DFT results

At the HSE06 on r2SCAN+rVV10 geometries level, a 180° ferroelectric domain wall lying in the (112̄0) plane of wurtzite InN (the armchair inversion boundary, at +2% biaxial strain across the polar axis) (remark: not checked against measurements; small changes of the gap are unreliable) shows a theoretical band gap (of a single domain, on the supercell's k-mesh) of 0.63 eV, a theoretical band gap (with the walls, on the supercell's k-mesh) of 0.65 eV, a valence band edge relative to a single domain's of 0.00 eV and a conduction band edge relative to a single domain's of 0.02 eV.
According to PBEsol, monoclinic (P21/c) ZrO2 with Y on 6.25% of the cation sites and compensating vacancies on 1.56% of the O sites, with the dopants filling adjacent cation planes in turn, normal to the polar phase's b axis (stress-free, Zr30Y2O63 cell) (remark: not checked against measurements) has an energy relative to the polar Pca21 phase of -45.4 meV per formula unit.
At the B2GP-PLYP-D3(BJ)//ωB97X-D3(BJ) level, the splitting of a free GaI₃ molecule into neutral GaI₂ and I fragments (remark: not checked against measurements) shows a bond dissociation energy at 0 K of 2.81 eV.
At the ωB97X-D3(BJ) level, gaseous MgMe(OH)⁺ (doublet, cation of: hydroxo(methyl)magnesium) shows a zero-point energy of 1.207 eV, a lowest harmonic wavenumber of 48 cm-1 and a highest harmonic wavenumber of 4046 cm-1.
According to PBEsol on r2SCAN geometries, a Liᵢ center in Ta₂N (#162) (remark: not checked against measurements) has a solution energy (against bulk Li) of 4.08 eV.
At the r2SCAN + T-matrix and Boltzmann transport level, a Cuᵢ center in c-BN (charge +1, no free-carrier scattering, 1e20 defects/cm³) (remark: this method missed its lab check on dopants that give free carriers; the defect's scattering is probably a little low) shows a mean phonon-defect scattering rate from the force-constant change alone (3 THz) of 6.6 ns⁻¹, a mean phonon-defect scattering rate from the force-constant change alone (4 THz) of 35 ns⁻¹, a mean phonon-defect scattering rate from the force-constant change alone (6 THz) of 680 ns⁻¹, a mean phonon-defect scattering rate from the force-constant change alone (8 THz) of 250 ns⁻¹, a mean phonon-defect scattering rate from the force-constant change alone (12 THz) of 160 ns⁻¹ and a mean phonon-defect scattering rate from the force-constant change alone (16 THz) of 170 ns⁻¹.
At the PBEsol ΔSCF on r2SCAN+rVV10 geometries level, a surface Al atom (bonded to 6 Ni and 4 Al, and to Cl of the adsorbate; level with the adsorbate-free surface's top heavy atom; one of 2 alike) beside reacted SiMe2Cl2 (split into C2H6ClSi (on Al and Ni) and Cl (on Al and Ni)) on clean (110) surface of NiAl (coverage 1.08 per nm²) (remark: its lab check passed, but had no case like this; other products may be lower) shows a core-level Al 2p3/2 binding-energy shift (relative to the substrate's own line) of 0.47 eV.
According to r2SCAN+rVV10, the reaction Sn (adatom) + Si (top layer) → Sn (top layer) + Si (adatom) (incorporation of an adatom) on clean strained Si(001)-(2×1), ε_∥ = −3.0% (2.22 nm² cell) (remark: not checked against measurements) has an incorporation energy (negative if favourable) of 0.25 eV.